Calculated properties

With transition-state theory on RPBE//r2SCAN+rVV10, we obtain for the etch step (*O)3Si(CH3) + HF(g) → (*O)2SiF(CH3) + *OH (HF breaking the Si-O back bond) on a-SiO₂ surface at a coverage of 4.1 Si-CH₃ nm⁻² (at the Si that starts bonded to O at 1.61, O at 1.64, O at 1.66 and C at 1.84 Å, whose 1.66 Å bond breaks, 1.45 nm² cell) (remark: r2SCAN+rVV10 missed its lab check on barriers; may include the release of crowding strain; one patch of a glass that a learned potential made; one site of one small amorphous model) a log10 reaction rate (s⁻¹ per free site, from gas, 1 Torr, 25 °C) of -16.5, a log10 reaction rate (s⁻¹ per free site, from gas, 1 Torr, 250 °C) of -8.3, a log10 reaction rate (s⁻¹ per free site, from gas, 1 Torr, 600 °C) of -3.9, a log₁₀ of the surface reaction rate constant k (s⁻¹) from the adsorbed state at 25 °C of -10.0 and a log₁₀ of the surface reaction rate constant k (s⁻¹) from the adsorbed state at 250 °C of -0.6.
With transition-state theory on RPBE//r2SCAN+rVV10, we obtain for the reaction SiH3Cl(g) → SiH3* + Cl* (dissociative adsorption) at the two atoms of the upper terrace's last dimer (bare Si and bare Si) on stepped Si(001)-(2×1) with rebonded SB steps, H-terminated except at the reaction site (4.73 nm² cell) (remark: r2SCAN+rVV10 missed its lab check on barriers) a base-10 logarithm of the per-site rate (s⁻¹, per free site) of barrier crossing from the gas at 1 Torr and 400 °C of -0.6, a base-10 logarithm of the per-site rate (s⁻¹, per free site) of barrier crossing from the gas at 1 Torr and 600 °C of 0.1, a base-10 logarithm of the per-site rate (s⁻¹, per free site) of barrier crossing from the gas at 1 Torr and 800 °C of 0.5 and a base-10 logarithm of the per-site rate (s⁻¹, per free site) of barrier crossing from the gas at 1 Torr and 1000 °C of 0.8.